C in Fd-3m, interstitial Li at the 90° Shockley partial, Burgers vector 1/6⟨112⟩, line along ⟨110⟩, glide plane (111), core structure: glide set, with the double-period reconstruction, one defect per 10.1 Å of line / HSE06 on r2SCAN geometries (remark: the same calculation in r2SCAN missed its lab check in Si) / binding energy to the dislocation (positive if they attract, charge +1): 2.40 eV
free-standing (111) slab of polar orthorhombic (Pca21) ZrO2 with 6 cation layers, P along c, +P face capped with 1 OH⁻ and −P face with 1 H⁺, 1 Sr substituting Zr plus 1 O vacancy per 46 Å² cell, dopants at the film center / LDA on r2SCAN+rVV10 geometries (remark: not checked against measurements; the doped film is only metastable) / solution energy (taking up rock-salt SrO and giving off monoclinic ZrO2): 1.146 eV per Sr
Si4O5N2 on Si(001), Si dangling bond (backed by three Si, a centre of the Pb family) with added SH near the interface, 0.9 Å into the Si from interface 1 / HSE (remark: one site in one model; one charge is only metastable; a lower structure may be missing; the passivant also bonds to other atoms; this method missed its lab check) / transition level above valence band of Si (+1/0): -1.61 eV
C on Si's site with added H near the interface of nitrided SiO2 on the polar faces of 4H-SiC, 5.8 Å into the 4H-SiC from interface 1 (4H-SiC Si face (0001), SiO2 nitrided) / HSE (remark: one site in one model; not checked against measurements) / passivation reaction energy (negative if exothermic) exchanging atoms with H2 molecules (Fermi level at mid-gap of 4H-SiC): 0.21 eV
HfO2/SiO2 on strained Si0.5Ge0.5(001) with the in-plane lattice constant of Si, Si atom (bonded to 1 O at 1.65 Å, 1 Cl at 2.07 Å, 1 Si at 2.31 Å and 1 Ge at 2.32 Å; bonded to the added Cl; 0.8 Å into the Si0.5Ge0.5 from the Si0.5Ge0.5/SiO2 interface at the channel's upper face) at a Si dangling bond (backed by one Ge, one O and one Si) with added Cl (charge 0; 0.2 Å into the Si0.5Ge0.5 from the Si0.5Ge0.5/SiO2 interface at the channel's upper face) in a stack / PBEsol ΔSCF on HSE06 geometries (remark: atoms' shifts narrowly missed their lab check; one small model of the interface; the alloy is an ordered stand-in; the frozen core made Si's shifts 12% too large in test molecules) / core-level Si 2p binding-energy shift (relative to the same atom without the defect): 0.64 eV / initial-state part of the Si 2p shift (relative to the same atom without the defect): 0.70 eV / final-state (screening) part of the Si 2p shift (relative to the same atom without the defect): -0.06 eV
wurtzite Al0.67Sc0.33N co-doped with Mg (4.17% of cation sites) and Ti (4.17% of cation sites), unstressed, one Al28Sc16Ti2Mg2N48 SQS, +P to −P along the lowest unconstrained path located, 48 f.u. switched / r2SCAN+rVV10 / volume per cation site (at the transition state): 22.34 Å³ / c/a ratio (at the transition state): 1.296 / calculated band gap (at the transition state): 1.52 eV
low-density amorphous InGaZnO4 (4.75 g/cm³), Zn atom (neighbours O at 1.96, 1.96 and 2.15 Å; H at 1.73 Å; nearest metal Zn at 2.63 Å; 1.73 Å from the defect) at an O vacancy with one H 4.3 Å away (charge +1; as H on metal; the missing O was bonded to 2 In and 1 Ga; the metals nearest to the vacant site are Ga at 1.9 Å, In at 2.4 Å, In at 2.9 Å, Zn at 3.3 Å and Zn at 4.0 Å) / LAK on r2SCAN geometries (remark: such values missed their lab check; a learned potential made the glass) / quadrupole coupling C_Q of ⁶⁷Zn: 20.9 MHz / field-gradient asymmetry η: 0.75
α-quartz GeO2 in P3121, no. 152, gold interstitial (Au_{i}) / r²SCAN / distance from the Au atom to its nearest neighbour, O (charge +3): 1.97 Å / distance from the Au atom to its nearest neighbour, O (charge +1): 2.05 Å / distance from the Au atom to its nearest neighbour, Ge (charge -1): 2.32 Å
cubic Sc2O3 in Ia-3, no. 206, scandium-site zirconium adjacent to the oxygen vacancy (Zr_{Sc}–V_{O}), charge -1, on the Sc site with 6 O at 2.08 to 2.16 Å, atom: O with 3 Sc at 2.07 to 2.16 Å and 1 Zr at 2.28 Å, 2.3 Å from the defect / HSE06 ΔSCF on r2SCAN geometries (remark: such values missed their lab check) / core-level O 1s binding-energy shift (relative to the perfect crystal): -0.40 eV
amorphous In-Ga-Zn oxide (In:Ga:Zn = 3:1:1), O atom (neighbours Ga at 1.83 Å (which has 4 O), Zn at 1.95 Å (4 O), In at 2.08 Å (5 O)), defect-free, quenched sample 8, 1 eV broadening, energy scale calibrated to ZnO's measured peak / r2SCAN with half a core hole (remark: such values missed their lab check; a learned potential made the glass) / onset of the O K-edge absorption (where the cross-section reaches 0.25 Mb): 532.06 eV / centroid of the O K-edge absorption (over 528 to 548 eV): 538.94 eV / peak energy of the O K-edge absorption (1st of 2 peaks): 535.5 eV / peak energy of the O K-edge absorption (2nd of 2 peaks): 540.5 eV
the reaction Ti(CH3)Cl3* → Ti(CH3)Cl2* + Cl* on Al-terminated Al3Ti(110) precovered with 7.1 CH3 per nm², 1.4 nm² cell / harmonic transition-state theory on optB88-vdW//rev-vdW-DF2 (remark: the same calculation in rev-vdW-DF2 missed its lab check on clean surfaces' barriers; an adsorbed state may be short-lived; the layer has a lower arrangement that the search missed; the surface itself rearranges; the layer rearranges into a higher form than its reference, and a lower one may exist; the search may have missed a lower arrangement of the layer; the layer is metastable; a lower path may have been missed; only an estimate, as no saddle converged; may be too fast, as any rise to the separated fragments isn't counted) / log10 of the forward rate constant in s⁻¹ (200 °C): -6.9 / log10 of the forward rate constant in s⁻¹ (300 °C): -3.7 / log10 of the forward rate constant in s⁻¹ (400 °C): -1.5
the gas-phase protolysis Zr(OH)2F2 + H2O → Zr(OH)3F + HF / collision-limit rate theory on PW6B95-D3(BJ)//ωB97X-D3(BJ) (remark: the same calculation in ωB97M-V missed its lab check on rates; no saddle was found, and the real rate may be far lower) / log10 of an upper bound on the rate constant in cm³ molecule⁻¹ s⁻¹ (100 °C, high-pressure limit): -16.3 / log10 of an upper bound on the rate constant in cm³ molecule⁻¹ s⁻¹ (200 °C, high-pressure limit): -14.7 / log10 of an upper bound on the rate constant in cm³ molecule⁻¹ s⁻¹ (300 °C, high-pressure limit): -13.7 / log10 of an upper bound on the rate constant in cm³ molecule⁻¹ s⁻¹ (400 °C, high-pressure limit): -12.9
HF attack with H3O⁺ on the Ge-Ge bond of GeH(GeH3)2-GeH3 in aqueous solution (germanium cluster model), microsolvated with 3 more H2O, 1 mol/L etchant, pre-formed etchant complex, dissociative pathway / PBE0-D3(BJ)/SMD//B3LYP-D4 (remark: this method missed its lab check) / Gibbs energy of the first transition state relative to the separated reactants (Ge-Ge breaks and 2 H transfers, 25 °C): 170.5 kJ/mol / Gibbs energy of the intermediate relative to the separated reactants (with the bond broken and nothing in its place, 25 °C): 132.7 kJ/mol / Gibbs energy of the product complex relative to the separated reactants (25 °C): 48.0 kJ/mol
amorphous oxide with a metal composition of In:Ga:Zn = 1:2:1, O atom (bonded to 1 In and 2 Ga; 3.25 Å from the defect) at an O vacancy (charge 0; the missing O was bonded to 1 In, 1 Ga and 1 Zn; nearest metals Ga at 1.6 Å, Zn at 1.8 Å, In at 2.5 Å, Zn at 3.2 Å and Ga at 3.3 Å) / HSE06 on r2SCAN geometries (remark: such values missed their lab check; a learned potential made the glass) / quadrupole coupling C_Q of ¹⁷O: 6.44 MHz
zinc-blende AlAs in F-43m, Si on Al's site next to a vacancy of Al, in its lowest form at each charge / r²SCAN (remark: the spin is unsure; not checked against measurements) / relaxation volume (charge 0): -12.5 Å³ / slope of the formation energy with tensile biaxial strain in the (001) plane (charge 0, minimum over orientations): 25 meV/% / slope of the formation energy with tensile biaxial strain in the (001) plane (charge 0, maximum over orientations): 81 meV/% / slope of the formation energy with tensile strain under uniaxial stress along [110] (charge 0, minimum over orientations): -17 meV/% / slope of the formation energy with tensile strain under uniaxial stress along [110] (charge 0, maximum over orientations): 50 meV/%
rutile (TiO2), titanium-site gallium adjacent to the hydrogen interstitial (Ga_{Ti}–H_{i}), charge state 0 / r²SCAN (remark: such values missed their lab check) / initial-state O 1s binding-energy shift from the perfect crystal (one atom 1.1 Å from the defect's centre): 0.77 eV / initial-state O 1s binding-energy shift from the perfect crystal (one atom 1.7 Å from the defect's centre): -0.07 eV / initial-state O 1s binding-energy shift from the perfect crystal (one atom 2.2 Å from the defect's centre): -0.09 eV / initial-state O 1s binding-energy shift from the perfect crystal (one atom 2.4 Å from the defect's centre): -0.13 eV / initial-state O 1s binding-energy shift from the perfect crystal (mean over 2 atoms 2.7 Å from the defect's centre): -0.05 eV / initial-state O 1s binding-energy shift from the perfect crystal (one atom 2.8 Å from the defect's centre): -0.06 eV
gas-phase ligand exchange between AlH(CH3)2 and SiF4 to form AlH(CH3)F and SiF3CH3 / ωB97X-D3(BJ) / Al-C distance (reacting bond in the first reactant): 1.95 Å / Al-C Mayer bond order (reacting bond in the first reactant): 1.06 / Hirshfeld charge on the Al in the first reactant: 0.55 e / Si-F distance (reacting bond in the second reactant): 1.57 Å / Si-F Mayer bond order (reacting bond in the second reactant): 1.20 / Hirshfeld charge on the Si in the second reactant: 0.69 e
SiC in F-43m, no. 216, S substituting for C at an undissociated screw dislocation, Burgers vector 1/2⟨110⟩, line along ⟨110⟩, core structure: glide set, reconstructed with a double period, one defect per 12.3 Å of line / dielectric-dependent r2SCAN hybrid on r2SCAN geometries (remark: the same calculation in r2SCAN missed its lab check in Si) / binding energy to the dislocation (positive if they attract, charge +2): 0.86 eV
reaction Si3H8* → SiH3SiH2SiH2* + H* on Si-terminated IrSi(011) (axes b < a < c) precovered with 7.6 Si per nm², A = 1.57 nm² / rev-vdW-DF2 / Si-H distance in the transition state (breaking bond): 1.70 Å / magnitude of the transition state's imaginary frequency (rigid slab): 149 cm-1 / net Bader charge on the adsorbate in the transition state: -0.26 e / zero-point correction to the forward barrier: -0.07 eV
non-crystalline GeS2, reaction S-S + H2O → S-OH + H-S of one molecule with one S-S bond, at one 2.02 Å bond picked as typical, with the attacked S bonded to 1 S and 1 Ge, and the leaving S to 1 S and 1 Ge at an angle of 105° to the bond, before the molecule comes / r2SCAN+rVV10 (remark: a learned potential made the glass) / Bader charge of the attacked S: -0.28 e / Bader charge of the leaving S: -0.29 e
SrF2 in Fm-3m, no. 225, (110) facet, fluorite structure, 16.4 Å thick slab, relaxed (1×1) surface cell, cleaved between atomic planes 2.05 Å apart, Sr/F-terminated on both sides, F atom 2.05 Å below the topmost atom / r²SCAN / outward displacement from the bulk site: -0.01 Å / lateral displacement from the bulk site: 0.00 Å / Bader charge: -0.85 e / shortest F-Sr distance: 2.403 Å
the reaction Si3H8* → SiH3SiH2* + SiH3* on Ni/Si-terminated NiSi(111) precovered with 1.9 (EtCp) per nm², 1.54 nm² cell / harmonic transition-state theory on rev-vdW-DF2 (remark: this method missed its lab check on clean surfaces' barriers; the barrier may be too high, as the path starts above the reactants' lowest state; the saddle has no imaginary mode on a rigid slab; an earlier saddle may be higher) / log10 of the forward rate constant in s⁻¹ (200 °C): 4.8 / log10 of the forward rate constant in s⁻¹ (300 °C): 6.1 / log10 of the forward rate constant in s⁻¹ (400 °C): 7.0 / log10 of the backward rate constant in s⁻¹ (300 °C, per site at unit coverages): -6.0 / log10 of the reaction probability per collision from the gas (300 °C, if the layer doesn't block it): -5.9
gas-phase dissociation RuH(hfac)(CO)2⁻ → RuH(CO)2 + hfac⁻, hfac: hexafluoroacetylacetonato / ωB97M-V//ωB97X-D3(BJ) (remark: not checked against measurements) / dissociation energy at 0 K: 2.50 eV
surface reaction H2O2(ads) → 2 OH(ads) on Rh(111) with 1.9 EtCp per nm² coadsorbed, A = 1.57 nm² / harmonic transition-state theory on r2SCAN+rVV10//rev-vdW-DF2 (remark: the same calculation in rev-vdW-DF2 missed its lab check on clean surfaces' barriers; any barrier to entering the layer is left out; the slab's lower magnetic state isn't used) / log10 of the reaction probability per collision from the gas (300 °C, if the layer doesn't block it): 0.0